Compound; Case; Theory; Remark; Result
aluminum adatom on nickel (100); -; r²SCAN+rVV10; this method missed its lab check on metal adatoms; adsorption energy from the free atom (negative if bound) -4.618 eV
rearranged form of bare monoclinic HfO2(001), then modified (added HCl: 0.9 per nm²); recoil ejection of H from the surface, momentum imparted along the outward normal to the topmost atom, H, held to the surface by 1 H-O bond, 1.06 nm² surface cell at 0 K; r²SCAN+rVV10 on r²SCAN geometries; not checked against measurements; frozen-atom removal energy (to take neutral H far away with every atom frozen) 5.34 eV